Simulation summary

Compound & Symmetry & System & Functional & Remark & Result \\
\hline
Cd$_{3}$SnSeTe$_{3}$ & R3m & - & HSE06 & - & density of states within about 0.2 eV of the Fermi level 0.117 states/eV per atom \\
Y2Cr2C3 & C2/m & +2% biaxial strain in the (001) plane & AM05 & - & density of states within about 0.2 eV of the Fermi level 0.687 states/eV per atom \\
Ni$_{3}$In$_{4}$Sn intermetallic & P4mm & +2.25% uniaxial deformation along [110] & r²SCAN & doubtful & density of states within about 0.2 eV of the Fermi level 0.468 states/eV per atom \\
platinum telluride Pt$_{3}$Te$_{4}$ & R$\bar{3}$m & using the Pb$_{3}$Te$_{4}$ cell parameters & rev-vdW-DF2 & - & density of states within about 0.2 eV of the Fermi level 0.733 states/eV per atom \\
Zr$_{4}$InBi intermetallic & Cmmm & (100)-plane biaxial strain: +3%, cell clamped out of plane & MVS & - & density of states within about 0.2 eV of the Fermi level 0.596 states/eV per atom \\
tantalum selenide Ta$_{2}$Se$_{3}$ & P2$_{1}$/m & (100) biaxial strain, ε = +0.75% & r²SCAN & - & density of states within about 0.2 eV of the Fermi level 0.409 states/eV per atom; energy relative to the unstrained cell 1.106 meV/atom; mean in-plane stress, positive in tension 1.107 GPa \\
Gd4BiSbC4 & P4/mmm & - & BEEF-vdW & - & density of states within about 0.2 eV of the Fermi level 0.351 states/eV per atom; spin polarisation near the Fermi level -8.72 %; largest spin moment on one atom 6.740 μB \\
gadolinium oxide GdO$_{2}$ & Fm$\bar{3}$m & - & r²SCAN & - & density of states within about 0.2 eV of the Fermi level 0.738 states/eV per atom; mean Fermi velocity 2.633 10⁵ m/s; spin polarisation near the Fermi level 100 %; largest spin moment on one atom 6.853 μB; energy relative to the C2/m structure 228.3 meV/atom \\
Ti2C & P-3m1 & - & LDA & - & density of states within about 0.2 eV of the Fermi level 0.738 states/eV per atom; mean Fermi velocity 2.523 10⁵ m/s \\
hafnium cobalt boride HfCo$_{3}$B$_{2}$ & P6/mmm & - & GGA-PBEsol & - & density of states within about 0.2 eV of the Fermi level 0.477 states/eV per atom \\
tungsten niobium oxide WNb$_{2}$O$_{6}$ & C2 & using the WTi$_{2}$O$_{6}$ cell parameters & HSE06 & - & density of states within about 0.2 eV of the Fermi level 0.397 states/eV per atom \\
Co$_{3}$Cu intermetallic & P$\bar{6}$m2 & (0001) biaxial strain, ε = +0.8% & GGA-PBEsol & - & density of states within about 0.2 eV of the Fermi level 0.990 states/eV per atom; mean Fermi velocity 2.743 10⁵ m/s; spin polarisation near the Fermi level -65.06 %; largest spin moment on one atom 1.571 μB; energy relative to the unstrained cell 1.842 meV/atom; mean in-plane stress, positive in tension 3.557 GPa \\